[HSE06 + SOC] AlGaN (Al fraction 0.5)–AlGaN (Al fraction 0.125) heterointerface on GaN(0001) (remark: this method failed a lab check: barrier for holes): hole barrier from the first layer into the second = -0.230 eV
[HSE06 + SOC] Zn0.9375Cd0.0625S/GaAs0.3125P0.6875 on Al0.9375Ga0.0625P(110): hole barrier from the first layer into the second = -1.301 eV, calculated first layer's gap = 3.130 eV, calculated second layer's gap = 1.969 eV
[a dielectric-dependent hybrid + SOC] BiSc0.25Lu0.75O3–SrHf0.25Sn0.75O3 heterointerface on SrHf0.25Sn0.75O3(001): hole barrier from the first layer into the second = 1.445 eV, calculated first layer's gap = 3.557 eV, calculated second layer's gap = 5.275 eV
[HSE06 + SOC] AlPSb (Sb fraction 0.8125)–HgMgSe (Hg fraction 0.0625) heterointerface on InAs(110): hole barrier from the first layer into the second = 1.865 eV, calculated first layer's gap = 1.407 eV, calculated second layer's gap = 2.733 eV
[HSE06 + SOC] Al0.6875Ga0.3125P0.8125Sb0.1875–Ge heterointerface on Ge(110): hole barrier from the first layer into the second = -1.002 eV, calculated first layer's gap = 1.668 eV, calculated second layer's gap = 0.716 eV
[a dielectric-dependent hybrid + SOC] PbHf0.5Ti0.5O3–SrTiO3 heterointerface on SrTiO3(001): hole barrier from the first layer into the second = 0.888 eV, calculated first layer's gap = 3.064 eV, calculated second layer's gap = 3.447 eV
[HSE06 + SOC] GaSb–HgCdSe (Hg fraction 0.0625) heterointerface on GaSb(110): hole barrier from the first layer into the second = 1.381 eV, calculated first layer's gap = 0.593 eV, calculated second layer's gap = 1.262 eV
[HSE06 + SOC] Zn0.875Cd0.125Se/Al0.625Ga0.375As0.5P0.5 on GaAs(110): hole barrier from the first layer into the second = -0.409 eV, calculated first layer's gap = 2.143 eV, calculated second layer's gap = 1.979 eV
[HSE06 + SOC] AlGaN (Al fraction 0.875)–AlN heterointerface on AlN(10−10) (remark: this method failed a lab check: barrier for holes): hole barrier from the first layer into the second = 0.104 eV
[a dielectric-dependent hybrid + SOC] KNbO3–SrSnO3 heterointerface on KTaO3(001): hole barrier from the first layer into the second = 0.652 eV, calculated first layer's gap = 2.902 eV, calculated second layer's gap = 4.530 eV
[a dielectric-dependent hybrid + SOC] β-AlIn0.25Ga0.75O3/β-Al1.25In0.5Ga0.25O3 on β-AlIn0.25Ga0.75O3(001) (remark: this method failed a lab check: barrier for holes): hole barrier from the first layer into the second = -0.019 eV
[a dielectric-dependent hybrid + SOC] NaTa0.25Nb0.75O3–SrTiO3 heterointerface on NaTa0.25Nb0.75O3(001): hole barrier from the first layer into the second = -0.490 eV, calculated first layer's gap = 3.685 eV, calculated second layer's gap = 3.484 eV